Formula & Space group & Functional & Result \\
\hline
Na2ThAs2 & P-3m1 & LC-ωPBE & bulk modulus 52 GPa \\
Mg$_{4}$NbBiN$_{6}$ & Cm & DFT (r2SCAN) & density 4.840 g/cm³; mean distance to the nearest neighbour 2.019 Å; lattice constant a 5.962 Å; lattice constant b 10.25 Å; lattice constant c 5.424 Å; β of the conventional cell 90.26 ° \\